DFT results

At the r2SCAN+rVV10 level, Cs₆PtSeI₂ (space group P2₁/m) shows a ΔE_f of -1.08 eV atom⁻¹.